{"compound": "ZrFe3Co8Al4", "space_group": "I4/mmm", "system": "(101) surface", "method": "r2SCAN meta-GGA", "work function φ [eV]": 3.88}
{"compound": "KRu4O8", "space_group": "I4/m", "system": "(100) surface", "method": "r2SCAN meta-GGA", "work function φ [eV]": 4.15}
{"compound": "MnPd4Te", "space_group": "I4/mmm, No. 139", "system": "(001) surface plane", "method": "r2SCAN meta-GGA", "work function φ [eV]": 4.38}
{"compound": "ScNiCuGa", "space_group": "F-43m, No. 216", "system": "(110) surface plane, non-spin-polarized", "method": "r2SCAN meta-GGA", "work function φ [eV]": 3.79}
{"compound": "Y9Fe4Ni2", "space_group": "P-1, No. 2", "system": "(010) surface plane", "method": "r2SCAN meta-GGA", "work function φ [eV]": 3.27}
{"compound": "V3O4", "space_group": "I4/mmm, No. 139", "system": "(111) surface plane", "method": "r2SCAN meta-GGA", "work function φ [eV]": 4.42}
{"compound": "HfOs3B", "space_group": "Pm-3m, No. 221", "system": "(111) surface plane", "method": "DFT (PBEsol)", "work function φ [eV]": 5.33}
{"compound": "TaReOsAl", "space_group": "F-43m, No. 216", "system": "(210) surface plane", "method": "r2SCAN meta-GGA", "work function φ [eV]": 4.36}
{"compound": "Cr2Mn", "space_group": "P-3m1, No. 164", "system": "(11-20) surface plane", "method": "r2SCAN+rVV10", "work function φ [eV]": 4.76}
{"compound": "MnCo", "space_group": "Imma, No. 74", "system": "(011) surface plane", "method": "r2SCAN meta-GGA", "work function φ [eV]": 3.95}
{"compound": "Mn3FeIr2", "space_group": "Imma, No. 74", "system": "(001) surface plane", "method": "r2SCAN meta-GGA", "work function φ [eV]": 4.44}
{"compound": "Nb4V12BeB9", "space_group": "P4/mcc, No. 124", "system": "(102) surface plane", "method": "r2SCAN meta-GGA", "work function φ [eV]": 4.21}
{"compound": "MnFe2Pd", "space_group": "Immm, No. 71", "system": "(013) surface plane", "method": "r2SCAN meta-GGA", "work function φ [eV]": 3.82}
{"compound": "V2P", "space_group": "Amm2, No. 38", "system": "(010) surface plane", "method": "r2SCAN meta-GGA", "work function φ [eV]": 4.32}
{"compound": "Ni3ZnAs2", "space_group": "P6/mmm, No. 191", "system": "(10-11) surface plane, non-spin-polarized", "method": "r2SCAN meta-GGA", "work function φ [eV]": 4.67}
{"compound": "SrGe2", "space_group": "P-3m1", "system": "(11-22) surface", "method": "r2SCAN meta-GGA", "work function φ [eV]": 3.12}
{"compound": "TaPtCu", "space_group": "Pnma, No. 62", "system": "(210) surface plane", "method": "r2SCAN meta-GGA", "work function φ [eV]": 4.57}
{"compound": "ScAu2Al", "space_group": "Fm-3m", "system": "(211) surface", "method": "r2SCAN meta-GGA", "work function φ [eV]": 3.99}
{"compound": "Mo2Re2H3", "space_group": "P-3m1", "system": "(10-12) surface", "method": "r2SCAN meta-GGA", "work function φ [eV]": 4.52}
{"compound": "hexagonal VSi2", "system": "(0001) surface plane", "method": "r2SCAN meta-GGA", "work function φ [eV]": 4.05, "experiment": "VSi2 (P6222): work function = 3.2 eV (298 K)"}
{"compound": "Mn5FeIr3", "space_group": "Cmcm, No. 63", "system": "(010) surface plane", "method": "r2SCAN meta-GGA", "work function φ [eV]": 4.42}
{"compound": "HfFe2Si2", "space_group": "Pbcm, No. 57", "system": "(011) surface plane", "method": "r2SCAN meta-GGA", "work function φ [eV]": 4.33}
{"compound": "AsTe3", "space_group": "Ia-3d", "system": "(110) surface", "method": "r2SCAN+rVV10", "work function φ [eV]": 4.68}
{"compound": "TaOs8C", "space_group": "Cmcm, No. 63", "system": "(010) surface plane", "method": "r2SCAN meta-GGA", "work function φ [eV]": 4.99}